Simulation summary

Compound  Space group  Case  Functional  Remark  Result
P at the Σ5 (210)[001] symmetric tilt grain boundary in bcc Mo  -  one solute atom per 0.89 nm²  PBEsol  the same calculation in r2SCAN missed its lab check  segregation energy from a substitutional site in bulk Mo (negative if bound) (most stable site) -2.29 eV
hydroxylated (-111) surface of monoclinic HfO2 (2.3 terminal OH/nm², 2.3 bridging OH/nm², 2.3 H2O/nm²)  -  O atom (in C2H3O2; bonded to C, and to Hf of the surface) of reacted acetic acid (split into C2H3O2 (on Hf) and H (on O)), coverage 0.76 per nm²  PBEsol ΔSCF on r2SCAN+rVV10 geometries  not checked against measurements; other products may be lower  core-level O 1s binding-energy shift (relative to O bonded to C in gaseous AcOH) -1.58 eV
α-quartz SiO2  P3221  Zn on Si's site, net spin 0 μB at charge 0 and 1 μB at charge -1  HSE06  a lower electronic state was found; one vibration describes it poorly; such values missed their lab check  Huang Rhys factor (charge 0, from the geometry of charge -1) 36; effective phonon energy (charge 0, along the 0/-1 configuration coordinate) 43 meV; Huang Rhys factor (charge -1, from the geometry of charge 0) 260; effective phonon energy (charge -1, along the 0/-1 configuration coordinate) 19 meV
reaction Ru(dmpd)* → Ru* + dmpd* on Ru(10-11)  -  dmpd: 2,4-dimethylpentadienyl  harmonic transition-state theory on r2SCAN+rVV10//rev-vdW-DF2  the same calculation in rev-vdW-DF2 missed its lab check on barriers; no saddle, as the path falls straight to the products  log10 of the forward rate constant in s⁻¹ (200 °C) 8.6; log10 of the forward rate constant in s⁻¹ (300 °C) 9.4; log10 of the forward rate constant in s⁻¹ (400 °C) 9.9; log10 of the backward rate constant in s⁻¹ (300 °C, per site at unit coverages) 8.2